{"compound": "Bi4Au3La3", "space_group": "I-43d, No. 220", "method": "r²SCAN+rVV10", "stiffness matrix element C11 [GPa]": 122, "stiffness matrix element C12 [GPa]": 50.8, "stiffness matrix element C44 [GPa]": 40.9}
{"compound": "GaKCl4", "space_group": "Pnna, No. 52", "method": "r²SCAN+rVV10", "stiffness matrix element C44 [GPa]": 3.1, "stiffness matrix element C55 [GPa]": 5.6, "stiffness matrix element C66 [GPa]": 11.9}
{"compound": "WErO4Cl", "space_group": "C2/m, No. 12", "method": "r2SCAN", "remark": "elastically unstable", "stiffness matrix element C44 [GPa]": 17.0, "stiffness matrix element C55 [GPa]": 37.7, "stiffness matrix element C66 [GPa]": 0.9, "stiffness matrix element C15 [GPa]": 10.1, "stiffness matrix element C25 [GPa]": -0.1, "stiffness matrix element C35 [GPa]": -4.2}
{"compound": "Ba2SiTe4", "space_group": "P21/m, No. 11", "method": "r²SCAN+rVV10", "stiffness matrix element C46 [GPa]": -2.7}
{"compound": "GaPO2S2", "space_group": "C2, No. 5", "method": "r2SCAN", "stiffness matrix element C44 [GPa]": 26.4, "stiffness matrix element C55 [GPa]": 23.5, "stiffness matrix element C66 [GPa]": 33.2, "stiffness matrix element C15 [GPa]": -4.0, "stiffness matrix element C25 [GPa]": -0.6, "stiffness matrix element C35 [GPa]": -6.7}
{"compound": "Ti6CrS12", "space_group": "C2/m, No. 12", "method": "r2SCAN", "stiffness matrix element C46 [GPa]": -9.9}
{"compound": "half-Heusler NiHfSi", "method": "r2SCAN", "stiffness matrix element C11 [GPa]": 296, "stiffness matrix element C12 [GPa]": 101, "stiffness matrix element C44 [GPa]": 97.4}
{"compound": "CrCa2N3", "space_group": "P-1, No. 2", "method": "r2SCAN", "stiffness matrix element C11 [GPa]": 134, "stiffness matrix element C12 [GPa]": 67.9, "stiffness matrix element C13 [GPa]": 74.5, "stiffness matrix element C22 [GPa]": 232, "stiffness matrix element C23 [GPa]": 75.9, "stiffness matrix element C33 [GPa]": 223}
{"compound": "Sc4CNS2", "space_group": "P-3m1, No. 164", "method": "r2SCAN", "stiffness matrix element C11 [GPa]": 272, "stiffness matrix element C12 [GPa]": 75.0, "stiffness matrix element C13 [GPa]": 70.8, "stiffness matrix element C33 [GPa]": 287, "stiffness matrix element C44 [GPa]": 104, "stiffness matrix element C14 [GPa]": -4.0}
{"compound": "FeCu2GeS4", "space_group": "I-4, No. 82", "method": "r2SCAN", "stiffness matrix element C11 [GPa]": 107, "stiffness matrix element C12 [GPa]": 66.2, "stiffness matrix element C13 [GPa]": 67.4, "stiffness matrix element C33 [GPa]": 117, "stiffness matrix element C44 [GPa]": 49.4, "stiffness matrix element C66 [GPa]": 48.2}
{"compound": "C5H5CuN3O5", "space_group": "Pnma, No. 62", "method": "r²SCAN+rVV10", "stiffness matrix element C11 [GPa]": 43.1, "stiffness matrix element C12 [GPa]": 13.3, "stiffness matrix element C13 [GPa]": 23.7, "stiffness matrix element C22 [GPa]": 132, "stiffness matrix element C23 [GPa]": 4.7, "stiffness matrix element C33 [GPa]": 64.7}
{"compound": "C10H8CdCl2N2", "space_group": "C2/c, No. 15", "method": "r²SCAN+rVV10", "stiffness matrix element C44 [GPa]": 2.5, "stiffness matrix element C55 [GPa]": 13.7, "stiffness matrix element C66 [GPa]": 1.7, "stiffness matrix element C15 [GPa]": 7.2, "stiffness matrix element C25 [GPa]": 1.1, "stiffness matrix element C35 [GPa]": 3.3}